DFT results

HgCdTe<sub>2</sub>(100) [P-4m2] [zincblende (110)] on top of CuRhO<sub>2</sub>(10-14) [R-3m]; r²SCAN+rVV10 with HSE06 band edges; VBO (HgCdTe<sub>2</sub> relative to CuRhO<sub>2</sub>) 0.572 eV; CBO (HgCdTe<sub>2</sub> relative to CuRhO<sub>2</sub>) -1.29 eV
SiO<sub>2</sub>(001) [P4<sub>3</sub>2<sub>1</sub>2] on top of SnO<sub>2</sub>(110) [P4<sub>2</sub>/mnm]; r²SCAN+rVV10 with HSE06 band edges; VBO (SiO<sub>2</sub> relative to SnO<sub>2</sub>) -0.622 eV; CBO (SiO<sub>2</sub> relative to SnO<sub>2</sub>) 4.12 eV
Ga<sub>2</sub>Se<sub>3</sub>(010) [Cc] on top of C(110) [Fd-3m], fit 2; r²SCAN+rVV10 with HSE06 band edges; VBO (Ga<sub>2</sub>Se<sub>3</sub> relative to C) 0.590 eV; CBO (Ga<sub>2</sub>Se<sub>3</sub> relative to C) -2.66 eV
Ar(100) [Fm-3m] on top of La<sub>2</sub>Si<sub>2</sub>O<sub>7</sub>(011) [P2<sub>1</sub>/c]; r²SCAN+rVV10 with HSE06 band edges; VBO (Ar relative to La<sub>2</sub>Si<sub>2</sub>O<sub>7</sub>) -5.60 eV; CBO (Ar relative to La<sub>2</sub>Si<sub>2</sub>O<sub>7</sub>) -2.14 eV
R-3 CaPtF6(01-12) on P-4m2 InGaSb2(100) [zincblende (110)]; r²SCAN+rVV10 with HSE06 band edges; VBO (CaPtF<sub>6</sub> relative to InGaSb<sub>2</sub>) -4.27 eV; CBO (CaPtF<sub>6</sub> relative to InGaSb<sub>2</sub>) 0.261 eV
SrZrO<sub>3</sub>(010) [Pnma] on top of LaOS(201) [Cmce]; r²SCAN+rVV10 with HSE06 band edges; VBO (SrZrO<sub>3</sub> relative to LaOS) -2.67 eV; CBO (SrZrO<sub>3</sub> relative to LaOS) 0.122 eV
SnO<sub>2</sub>(100) [P4<sub>2</sub>/mnm] on top of Mg<sub>3</sub>Sb<sub>2</sub>(10-11) [P-3m1]; r²SCAN+rVV10 with HSE06 band edges; VBO (SnO<sub>2</sub> relative to Mg<sub>3</sub>Sb<sub>2</sub>) -3.69 eV; CBO (SnO<sub>2</sub> relative to Mg<sub>3</sub>Sb<sub>2</sub>) -1.35 eV
AgBr(100) [Fm-3m] on top of Ta<sub>3</sub>N<sub>5</sub>(001) [Cmcm]; r²SCAN+rVV10 with HSE06 band edges; VBO (AgBr relative to Ta<sub>3</sub>N<sub>5</sub>) 0.663 eV; CBO (AgBr relative to Ta<sub>3</sub>N<sub>5</sub>) 0.372 eV
AlInP<sub>2</sub>(100) [P-4m2] [zincblende (110)] on top of Cs<sub>2</sub>HgO<sub>2</sub>(110) [I4/mmm]; r²SCAN+rVV10 with HSE06 band edges; VBO (AlInP<sub>2</sub> relative to Cs<sub>2</sub>HgO<sub>2</sub>) 0.755 eV; CBO (AlInP<sub>2</sub> relative to Cs<sub>2</sub>HgO<sub>2</sub>) -0.466 eV
K<sub>2</sub>O(110) [Fm-3m] on top of MgWO<sub>4</sub>(010) [P2/c]; r²SCAN+rVV10 with HSE06 band edges; VBO (K<sub>2</sub>O relative to MgWO<sub>4</sub>) 2.55 eV; CBO (K<sub>2</sub>O relative to MgWO<sub>4</sub>) 0.950 eV
P63mc MgTe(10-10) on C2/c MgGeO3(110); r²SCAN+rVV10 with HSE06 band edges; VBO (MgTe relative to MgGeO<sub>3</sub>) 3.00 eV; CBO (MgTe relative to MgGeO<sub>3</sub>) 1.53 eV
Sr<sub>2</sub>Nb<sub>2</sub>O<sub>7</sub>(010) [Cmc2<sub>1</sub>] on top of TiCoSb(110) [F-43m]; r²SCAN+rVV10 with HSE06 band edges; VBO (Sr<sub>2</sub>Nb<sub>2</sub>O<sub>7</sub> relative to TiCoSb) -3.48 eV; CBO (Sr<sub>2</sub>Nb<sub>2</sub>O<sub>7</sub> relative to TiCoSb) -0.824 eV
LuNbO<sub>4</sub>(110) [C2/c] on top of BaS(100) [Fm-3m]; r²SCAN+rVV10 with HSE06 band edges; VBO (LuNbO<sub>4</sub> relative to BaS) -1.58 eV; CBO (LuNbO<sub>4</sub> relative to BaS) 0.562 eV
KHoS<sub>2</sub>(0001) [R-3m] on top of GaAs(111)A [F-43m], fit 3; r²SCAN+rVV10 with HSE06 band edges (remark: 4f levels left out); VBO (KHoS<sub>2</sub> relative to GaAs) 0.607 eV; CBO (KHoS<sub>2</sub> relative to GaAs) 2.48 eV
R-3m RbLuS2(0001) on Fd-3m Ge(100), fit 2; r²SCAN+rVV10 with HSE06 band edges; VBO (RbLuS<sub>2</sub> relative to Ge) -0.447 eV; CBO (RbLuS<sub>2</sub> relative to Ge) 2.11 eV
AlN(11-20) [P6<sub>3</sub>mc] on top of RbTbS<sub>2</sub>(10-14) [R-3m], fit 2; r²SCAN+rVV10 with HSE06 band edges (remark: 4f levels left out); VBO (AlN relative to RbTbS<sub>2</sub>) -0.693 eV; CBO (AlN relative to RbTbS<sub>2</sub>) 1.83 eV
CdS(110) [F-43m] on top of Zn<sub>2</sub>SnO<sub>4</sub>(010) [Imma] [spinel (110)]; r²SCAN+rVV10 with HSE06 band edges; VBO (CdS relative to Zn<sub>2</sub>SnO<sub>4</sub>) 0.667 eV; CBO (CdS relative to Zn<sub>2</sub>SnO<sub>4</sub>) -0.0389 eV
RuSe<sub>2</sub>(100) [Pa-3] on top of BaTiO<sub>3</sub>(100) [Amm2]; r²SCAN+rVV10 with HSE06 band edges; VBO (RuSe<sub>2</sub> relative to BaTiO<sub>3</sub>) 0.892 eV; CBO (RuSe<sub>2</sub> relative to BaTiO<sub>3</sub>) -1.40 eV
Fd-3m MgAl2O4(110) on Pnma Bi2S3(100); r²SCAN+rVV10 with HSE06 band edges; VBO (MgAl<sub>2</sub>O<sub>4</sub> relative to Bi<sub>2</sub>S<sub>3</sub>) -1.33 eV; CBO (MgAl<sub>2</sub>O<sub>4</sub> relative to Bi<sub>2</sub>S<sub>3</sub>) 4.31 eV
CaNb<sub>2</sub>O<sub>6</sub>(010) [Pbcn] on top of Lu<sub>2</sub>WO<sub>6</sub>(101) [P2/c]; r²SCAN+rVV10 with HSE06 band edges; VBO (CaNb<sub>2</sub>O<sub>6</sub> relative to Lu<sub>2</sub>WO<sub>6</sub>) 0.205 eV; CBO (CaNb<sub>2</sub>O<sub>6</sub> relative to Lu<sub>2</sub>WO<sub>6</sub>) 0.748 eV
I-42d CuGaSe2(110) on Pnma MoO3(100); r²SCAN+rVV10 with HSE06 band edges; VBO (CuGaSe<sub>2</sub> relative to MoO<sub>3</sub>) 2.47 eV; CBO (CuGaSe<sub>2</sub> relative to MoO<sub>3</sub>) 0.631 eV
MgGeP<sub>2</sub>(110) [I-42d] on top of SnS<sub>2</sub>(0001) [P-3m1]; r²SCAN+rVV10 with HSE06 band edges; VBO (MgGeP<sub>2</sub> relative to SnS<sub>2</sub>) 0.934 eV; CBO (MgGeP<sub>2</sub> relative to SnS<sub>2</sub>) 0.736 eV
MoTe<sub>2</sub>(0001) [P6<sub>3</sub>/mmc] on top of IrF<sub>3</sub>(0001) [R-3c]; r²SCAN+rVV10 with HSE06 band edges; VBO (MoTe<sub>2</sub> relative to IrF<sub>3</sub>) 0.200 eV; CBO (MoTe<sub>2</sub> relative to IrF<sub>3</sub>) -1.82 eV
Sb<sub>2</sub>S<sub>3</sub>(100) [Pnma] on top of CdTe(110) [F-43m]; r²SCAN+rVV10 with HSE06 band edges; VBO (Sb<sub>2</sub>S<sub>3</sub> relative to CdTe) -0.475 eV; CBO (Sb<sub>2</sub>S<sub>3</sub> relative to CdTe) 0.0188 eV